gas-phase reaction TeF2 + NH3 → TeF(NH2) + HF / ωB97M-V//PBE0-D3(BJ) (remark: not checked against measurements) / 298 K reaction enthalpy: -7.7 kJ/mol / ΔG (298 K, 1 bar): -6 kJ/mol / ΔG (500 K, 1 bar): -5 kJ/mol / ΔG (700 K, 1 bar): -5 kJ/mol
F on O's site in amorphous In-Ga-Zn oxide (In:Ga:Zn = 5:1:3), charge +1, as a fluoride ion, with F bonded to Ga at 1.89 Å, Zn at 2.03 Å, In at 2.32 Å / DFT-r2SCAN (remark: a learned potential made the glass) / highest local vibrational mode frequency of the defect (harmonic, frozen host): 485 cm-1 / net charge on that F (Bader partitioning): -0.80 e
gas-phase reaction MoO2Br2 + SiH(OSiH3)3 → Mo(OSi(OSiH3)3)(OH)Br2, second reactant: a molecular model of a hydride; surface modeled: silica / ωB97X-D3(BJ) (remark: the new group bends back onto the metal, which a surface may not allow) / H···Si distance for the cleaved bond in the product: 4.48 Å / product Mayer bond order for the broken hydrogen–silicon bond: 0.00 / new H–O bond length in the product: 0.97 Å / Mayer's bond order for the new hydrogen-oxygen bond in the reaction product: 0.92 / new Si–O bond length in the product: 1.63 Å / Mayer's bond order for the new silicon-oxygen bond in the reaction product: 1.21
sphalerite-type GaN with 8.33% Zn occupancy of the cation sites and 8.33% O occupancy of the anion sites, stress-free, one quasi-random Ga44Zn4N44O4 cell / r2SCAN+rVV10 / effective CN of N: 4.0 / mean bond length around N: 1.941 Å
4-atom nickel nucleus on the clean distorted cubic TaN(100) surface, unreacted with the surface / DFT-PBEsol (remark: the same calculation in r2SCAN+rVV10 missed its lab check; a much lower form may have been missed; the heaped form may be barely stable, or a saddle; a soft, vacancy-free slab, unlike the real crystal; the flat form isn't level) / energy of the heaped or upright form less the flat-lying form: 1.27 eV
layer of atomically adsorbed fluorine on the (131) face of C54 TiSi$_2$ terminated by Si and Ti (indexed with a < b < c), 1.11 nm² cell / RPBE//rev-vdW-DF2 (remark: not checked against measurements; the surface itself rearranges; at best metastable in rev-vdW-DF2; may be far too high, as forms that rebuild the surface were set aside) / mean reaction energy per adsorbate for forming the adlayer from F$_2$(g), at 18.1 nm⁻²: -3.16 eV
amorphous In-Ga-Zn oxide (In:Ga:Zn = 4:2:3), O atom (bonded to 3 In and 1 Ga; 3.44 Å from the defect) at interstitial H (charge +1; as a hydroxyl; nearest metals In at 2.6 Å, In at 2.6 Å, In at 2.7 Å, Ga at 2.8 Å and In at 3.0 Å) / DFT-r2SCAN (remark: not checked against measurements; a learned potential made the glass; without the cell's charged background, about 0.2 eV higher per unit of positive charge; with the core hole its sign may differ) / initial-state O 1s core-level binding energy shift relative to the O average in the defect-free film: 0.84 eV / ΔE$_B$(O 1s, initial state) with respect to the same site in the defect-free cell: 0.48 eV
gas-phase reaction [Ga(NEt2)3]2 → 2 Ga(NEt2)3 / r2SCAN-D4//PBE0-D3(BJ) (remark: not checked against measurements) / dissociation enthalpy ΔH at 298 K: 140.1 kJ/mol
H-free a-SiO_xC_y with 9 at.% C (cell composition Si$_{42}$C$_{10}$O$_{64}$), one Cl2 molecule, at one cell's bottleneck, in a ring of 10 Si, 1 C and 9 O atoms, centred 2.39 Å from the nearest atom of the undisturbed glass, closest contact Cl to O 2.62 Å / transition-state theory on r2SCAN+rVV10 (remark: not checked against measurements; the glass is a bond-switching model; for the intact gas, which may also react with the glass; uncertain by an order of magnitude or more; a real film may be far more permeable) / log10 permeability coefficient (mol m⁻¹ s⁻¹ Pa⁻¹) for that cell at 200 °C, dilute gas: -26.4 / log10 permeability coefficient (mol m⁻¹ s⁻¹ Pa⁻¹) for that cell at 400 °C, dilute gas: -23.2 / log10 permeability coefficient (mol m⁻¹ s⁻¹ Pa⁻¹) for that cell at 900 °C, dilute gas: -19.8
HfO$_2$:Sr (Pca2₁, 3.12% cation-site substitution, 1.56% of O sites vacant for charge balance), (001) film at -3% biaxial strain, one quasi-random Hf31SrO63 cell, lowest unconstrained path found for polarization reversal in 32 formula units / DFT-r2SCAN (remark: not checked against measurements; the path passes a structure below both polar states) / ferroelectric switching energy barrier: 30.1 meV per formula unit
B$_2$H$_6$(ads) on clean Rh(111), coverage 1.01 per nm², reacted: split into B2H5 (on Rh) and H (on Rh), 2 B-H bonds opened / r2SCAN+rVV10 / QTAIM net charge on the adsorbate's original atoms: -0.20 e / ΔWF on adsorption: -0.22 eV
Al$_3$Sc (scandium trialuminide) in Pm-3m, free-standing [110] NW (diameter 1.16 nm), 36 atoms per repeat, as Al27Sc9 / PBEsol on rescaled r2SCAN geometries / electronic density of states at the Fermi energy, N(E$_F$): 0.743 states/(eV atom)
reduced-density amorphous InGaZnO$_4$ (ρ = 5.53 g cm⁻³), O atom (bonded to 1 In, 1 Ga and 1 Zn at 1.81 to 2.10 Å) (the lower in coupling of 2 such), defect-free, quenched sample 1 / LAK on r2SCAN geometries (remark: such values missed their lab check; a learned potential made the glass) / C_Q(¹⁷O): 4.05 MHz
HfO$_2$:Mg (Pca2₁, 3.12% cation-site substitution, 1.56% of O sites vacant for charge balance), clamped to the polar phase's (001) plane at 0% biaxial strain, in its own lowest orientation, one quasi-random Hf31MgO63 cell / r2SCAN+rVV10 / Bader charge of Mg (average): 1.77 e / Bader charge of Hf (average): 2.73 e / Bader charge of O (average): -1.37 e
amorphous InGaZnO_x (In/Ga/Zn molar ratio 5/1/6), In atom (bonded to 6 O; 2.37 Å from the defect) at an O vacancy holding two H (charge +2; as one H on metal and a hydroxyl; the missing O was bonded to 1 In and 3 Zn; nearest metals Zn at 1.8 Å, In at 2.0 Å, Zn at 2.4 Å, Zn at 2.4 Å and In at 3.6 Å) / HSE06 on r2SCAN geometries (remark: such values missed their lab check, which had only other elements; a learned potential made the glass; includes a lasting rearrangement of the glass) / C_Q (e²qQ/h) of ¹¹⁵In: 189 MHz
amorphous Ta2O5 with 4.7 OH per nm², reaction Mo(cht)(CO)3 → Mo(cht)(CO)2* + CO (Mo(cht)(CO)3 = tricarbonyl(cycloheptatriene)molybdenum), 1.27 nm² cell / ωB97M-V//r2SCAN+rVV10 (remark: not checked against measurements; one patch of a glass that a learned potential made; other bonds change too; the slab has a lower form) / reaction energy from the separated reactants to the adsorbed products: -0.78 eV / net reaction energy with reactants and products at infinite separation: -0.32 eV / desorption energy of the gaseous by-product: 0.46 eV
gas-phase dissociative electron attachment e⁻ + HNEt2 → CH3CH2NHCH2CH2 + H⁻, parent molecule: diethylamine / B2GP-PLYP-D3(BJ)//ωB97X-D3(BJ) (remark: not checked against measurements) / reaction threshold energy from thermochemistry at 0 K: 3.71 eV
surface reaction CHOH* → HCO* + H* on the Al-terminated γ-TiAl(110) surface / harmonic transition-state theory on optB88-vdW//rev-vdW-DF2 (remark: the same calculation in rev-vdW-DF2 missed its lab check on barriers) / log10 of the forward rate constant in s⁻¹ at 200 °C: 10.5 / log10 of the forward rate constant in s⁻¹ at 300 °C: 10.9 / log10 of the forward rate constant in s⁻¹ at 400 °C: 11.2 / lg(k$_{rev}$/s⁻¹) at 300 °C, site-normalised, unit coverages: -2.1
Ge(100)-p(2×2) + 7.8 H/nm², adsorbed on the bare buckled-dimer surface, reaction 1/2 H2(g) → H(surface), 1.28 nm² cell / RPBE//r2SCAN+rVV10 (remark: r2SCAN+rVV10 missed its lab check on metals; a rebuilt layer, which a real surface needn't reach) / average reaction energy from zero to this coverage: -0.28 eV / coverage-averaged reaction energy, 6.2 nm⁻² → this coverage: 0.10 eV
Al on Pt's site in a stack of monoclinic HfO2(010) between Pt(111) electrodes, in the electrode's outer plane at interface 1, at a site bonded to 1 O + 9 Pt, 9.4×10¹³ per cm² / LAK (remark: one site in one model; run without spin; not checked against measurements) / formation energy at the electrode's Fermi level (against fcc Al and fcc Pt): -3.09 eV
O vacancy filled by one H in amorphous In-Ga-Zn oxide, In:Ga:Zn atomic ratio 3:2:1 / DD-PBE0 (remark: a learned potential made the glass; not checked against measurements; leaves out sites that trap nothing; some of its traps are shallow in r2SCAN, and may ionise in a larger cell) / spread (1σ) of the +1/-1 defect transition level over sites: 0.16 eV / SD of the (+1/-1) CTL over sites, with any downhill hop taken in both charge states: 0.15 eV
MoSi$_2$ (molybdenum disilicide) in I4/mmm, substrate-free layer, 0.59 nm thick, parallel to the (101) plane, 6 atomic layers, both faces Si-terminated and cut 0.99 Å above the next Mo layer, with 7.4 Cl atoms/nm² adsorbed in an ordered layer on the top face, 300 K, current along [1-1-1] / PBEsol on rescaled r2SCAN geometries (remark: not checked against measurements; the adsorbed atoms are so close that they probably repel and overlap) / ballistic conductance per unit width for a Fermi level shift of -0.2 eV: 2.29 G₀/nm / ballistic conductance per unit width for a Fermi level shift of -0.1 eV: 2.60 G₀/nm / ballistic conductance per unit width for a Fermi level shift of +0.1 eV: 2.65 G₀/nm / ballistic conductance per unit width for a Fermi level shift of +0.2 eV: 2.26 G₀/nm
In$_2$O$_3$ (cubic, Ia-3) with a substitutional W content of 9.5×10²⁰/cm³ (3.12% of In lattice sites), periodic array of neutral dopants, site beside 6 O, at the undoped r2SCAN lattice, site symmetry 2, no spin-orbit coupling / TASK on r2SCAN geometries (remark: not checked against measurements; another form is close in energy, and other methods may prefer it) / rigid-band E$_F$ − E$_{CBM}$ of the pure host at equal electron concentration: 1.110 eV / electronic density of states at E$_F$ from the undoped band structure, rigidly filled with the same number of conduction electrons: 1.6e+21 per eV per cm³
hydroxylated (101) face of α-cristobalite (SiO$_2$) bearing 4.9 Q³ silanols per nm², etch step (*O)3Si(OH) + H2O(g) → (*O)2Si(OH)2 + *OH (H2O breaking the Si-O back bond, with a neighbouring group of the surface as the proton's relay), 1.63 nm² cell / HSE06-D3(BJ)//r2SCAN+rVV10 with a ωB97M-V cluster correction (remark: not checked against measurements) / reactant adsorption energy (negative if bound): -0.70 eV / energy of reaction (infinitely separated reactants to product): 0.60 eV
InP (indium phosphide), Ge$_\text{In}$ center / r2SCAN+rVV10 / net atomic charge of Ge from Bader analysis, defect charge state +1: 0.79 e
gaseous Si(OtBu)⁺, singlet, cation of: (tert-butoxo)silicon / ωB97X-D3(BJ) / E$_{ZPE}$: 3.459 eV
substitutional C on the Se site in freestanding 2H-WSe$_2$ monolayer / DFT-HSE06 (remark: such values missed their lab check) / transition level ε(0/-) measured from the VBM: 1.27 eV / transition level ε(0/-) measured down from the CBM: 0.80 eV / (0/-1) charge transition level relative to the vacuum level: -4.20 eV / transition level ε(-/2-) measured from the VBM: 2.40 eV / transition level ε(-/2-) measured down from the CBM: -0.32 eV / (-1/-2) charge transition level relative to the vacuum level: -3.08 eV
OH-terminated amorphous TiO$_2$ (4.1 OH nm⁻²), reaction O-H* + Ru(acac)3 → O-Ru(acac)2* + Hacac (Ru(acac)3 = tris(acetylacetonato)ruthenium), 1.46 nm² cell / optB88-vdW//r2SCAN+rVV10 (remark: r2SCAN+rVV10 missed its lab check on barriers; one patch of a glass that a learned potential made; the saddle covers only part of the step) / ΔE$_{TS}$ (vs. separated reactants): -0.47 eV
amorphous Si2N2O, one triplet O2 molecule / rev-vdW-DF2 on r2SCAN+rVV10 geometries (remark: not checked against measurements; a learned potential made the glass; the search can miss sites where the gas takes an electron or reacts) / dissolution energy at the most favourable site (referenced to the free gas, negative for binding, 5-cell median): 0.10 eV
gas-phase ion-pair process e⁻ + ZrCl(OH)$_3$ → ZrCl(OH)$_2$⁺ + OH⁻ + e⁻ / B2GP-PLYP-D3(BJ)//ωB97X-D3(BJ) (remark: not checked against measurements) / reaction threshold energy from thermochemistry at 0 K: 10.55 eV
gaseous NiBr2, name: nickel dibromide / binary-encounter-Bethe (BEB) theory on Hartree-Fock orbitals with an ωB97M-V threshold (remark: not checked against measurements; Hartree-Fock's electronic state may differ from DFT's) / Maxwellian electron-impact ionization rate coefficient at T$_e$ = 2 eV: 2.7e-16 m³/s / Maxwellian electron-impact ionization rate coefficient at T$_e$ = 3 eV: 2.5e-15 m³/s / Maxwellian electron-impact ionization rate coefficient at T$_e$ = 5 eV: 1.6e-14 m³/s / Maxwellian electron-impact ionization rate coefficient at T$_e$ = 10 eV: 8.1e-14 m³/s
interstitial Cl in amorphous In-Ga-Zn oxide (In:Ga:Zn = 1:4:1), at a site where it rests at charge -1 as a chloride ion, with Cl bonded to Ga at 2.32 Å, In at 2.61 Å, Fermi level at the conduction band minimum, against ½Cl2 / DFT-HSE06 (remark: a learned potential made the glass; not checked against measurements; one site in one model; includes a lasting rearrangement of the glass) / defect formation energy, q = -1: -1.70 eV